Computed values

Q: What does HSE06 give for Cd2HgZnS4 [Pmm2] (remark: without LO-TO splitting)?
A: The top zone-centre optical mode is 306 1/cm.

Task: estimate the PET-OMAD-S (machine-learned potential) result for ordered Cd0.75Zn0.25S0.25Te0.75 [R3m, no. 160] (remark: without LO-TO splitting).
Answer: top zone-centre optical mode 267 1/cm

Task: estimate the r2SCAN result for HLiSZn [R-3m, no. 166] (remark: without LO-TO splitting).
Answer: top zone-centre optical mode 1674 1/cm

Task: estimate the PBEsol result for ordered Mg0.5Cd0.5S0.5Se0.5 [P3m1, no. 156] (at 6 GPa) (remark: without LO-TO splitting).
Answer: top zone-centre optical mode 381 1/cm